Compound	Space group	System	measured	Theory	Remark	Result
Ba<sub>2</sub>LiScO<sub>4</sub>	P4/mmm	(001)-plane biaxial strain: +1%, cell clamped out of plane	-	GGA-PBEsol	-	hole mass (harmonic mean over directions) 0.950 m_e; mean in-plane stress, positive in tension 2.123 GPa
As<sub>2</sub>O<sub>2</sub>Te	R3m	-	-	rev-vdW-DF2	doubtful: the gap is so narrow that the bands may be inverted	hole mass (harmonic mean over directions) 0.160 m_e
Pb3Hg2Se5	C2/m	-	-	vdW-DF-cx	doubtful: the gap is so narrow that the bands may be inverted	hole mass (harmonic mean over directions) 0.458 m_e
In<sub>3</sub>GaAl<sub>2</sub>N<sub>6</sub>	P3m1	-	-	r²SCAN	-	hole mass (harmonic mean over directions) 0.460 m_e
TiSi<sub>4</sub>C<sub>5</sub>	R3m	-	-	GGA-PBE	-	hole mass (harmonic mean over directions) 0.811 m_e
kappa-Al<sub>2</sub>O<sub>3</sub>	-	(001)-plane biaxial strain: +2%, cell clamped out of plane	-	r²SCAN	doubtful	hole mass (harmonic mean over directions) 1.619 m_e
Sn<sub>2</sub>Ge<sub>2</sub>SSe<sub>3</sub>	Pm	-	-	LDA	-	hole mass (harmonic mean over directions) 0.343 m_e; shear modulus (Hill average) 24.28 GPa; Young's modulus (Hill average) 60.56 GPa; Poisson's ratio (Hill average) 0.247
HfSiN<sub>2</sub>O	Cm	-	-	GGA-PBE	doubtful	hole mass (harmonic mean over directions) 1.457 m_e
ecandrewsite (ZnTiO<sub>3</sub>)	-	-	-	rev-vdW-DF2	-	hole mass (harmonic mean over directions) 1.424 m_e
Ca<sub>3</sub>ZnO<sub>4</sub>	P-6m2	-	-	r²SCAN	-	hole mass (harmonic mean over directions) 1.990 m_e
RuO<sub>4</sub>	C2/c	ε = +1.6% along [001], all other strain components zero	-	rev-vdW-DF2	doubtful	hole mass (harmonic mean over directions) 4.598 m_e
ScInN2	P4/mmm	+1% uniaxial strain along [110], other dimensions held	-	LAK	doubtful	hole mass (harmonic mean over directions) 0.626 m_e
AuAlO<sub>3</sub>	C2/c	-	-	GGA-PBE	-	hole mass (harmonic mean over directions) 1.787 m_e
NaSb<sub>2</sub>NbO<sub>6</sub>	P4mm	at 1 GPa	-	PBE+D3(BJ)	-	hole mass (harmonic mean over directions) 1.087 m_e
Pb4SSe3	Pmm2	-	-	vdW-DF2	doubtful	hole mass (harmonic mean over directions) 0.239 m_e
Sc<sub>2</sub>FeBiO<sub>6</sub>	R3	-	-	GGA-PBEsol	-	hole mass (harmonic mean over directions) 2.668 m_e; largest spin moment on one atom 3.938 μB
Sr3Hf2TiO9	P4/mmm	-	-	SCAN	doubtful	hole mass (harmonic mean over directions) 1.287 m_e
MgZnO<sub>2</sub>	R-3m	(0001)-plane biaxial strain: +2.25%, cell clamped out of plane	-	GGA-PBEsol	-	hole mass (harmonic mean over directions) 1.221 m_e
cubic PbTiO<sub>3</sub>	-	at 8 GPa	-	GGA-PBEsol	-	hole mass (harmonic mean over directions) 0.397 m_e
MgZn<sub>5</sub>O<sub>6</sub>	Cm	biaxially strained by +2.4% in the (001) plane	-	GGA-PBE	-	hole mass (harmonic mean over directions) 0.569 m_e; energy relative to the unstrained cell 8.668 meV/atom; mean in-plane stress, positive in tension 4.635 GPa
Zn<sub>6</sub>S<sub>5</sub>Te	Cm	-	-	GGA-PBE	-	hole mass (harmonic mean over directions) 0.318 m_e
GaSi<sub>2</sub>VO<sub>8</sub>	I-4m2	-	-	mBJ	-	hole mass (harmonic mean over directions) 2.096 m_e
Zn<sub>3</sub>S<sub>2</sub>Se	I-4m2	-	-	GGA-PBEsol	-	hole mass (harmonic mean over directions) 0.320 m_e
GeTiO<sub>4</sub>	P6<sub>3</sub>	-	-	GGA-PBEsol	doubtful	hole mass (harmonic mean over directions) 2.951 m_e
ZnSnO<sub>3</sub>	C2/m	[100]–[010] shear strain: +2.25%	-	LDA	doubtful	hole mass (harmonic mean over directions) 2.852 m_e
Sc<sub>3</sub>InN<sub>4</sub>	R-3m	biaxially strained by -2% in the (0001) plane	-	GGA-PBEsol	-	hole mass (harmonic mean over directions) 0.387 m_e; energy relative to the unstrained cell 14.45 meV/atom; mean in-plane stress, positive in tension -10.10 GPa
SnGeBi4Te8	-	sheet, +2.4% biaxial strain in its plane	-	GGA-PBEsol	doubtful	hole mass (harmonic mean over directions) 0.619 m_e
ZnSnBr<sub>6</sub>	-	two-dimensional crystal, biaxially strained in plane by +2%	-	PW91	doubtful	hole mass (harmonic mean over directions) 3.624 m_e
GeSi<sub>3</sub>	Pmn2<sub>1</sub>	(001)-plane biaxial strain: +1.5%, cell clamped out of plane	-	GGA-PBEsol	-	hole mass (harmonic mean over directions) 0.175 m_e; energy relative to the unstrained cell 5.639 meV/atom; mean in-plane stress, positive in tension 2.885 GPa
Cs<sub>2</sub>SnGeBr<sub>6</sub>	P4/m	(100)-plane biaxial strain: +2.4%, cell clamped out of plane	-	GGA-PBE	-	hole mass (harmonic mean over directions) 0.063 m_e
SnPbHf<sub>2</sub>O<sub>6</sub>	Amm2	biaxially strained by +2% in the (010) plane	-	GLLB-SC	doubtful	hole mass (harmonic mean over directions) 1.572 m_e
3C-SiC	F-43m	-	hole mass 0.45 m_e (3C)	revPBE	-	hole mass (harmonic mean over directions) 0.481 m_e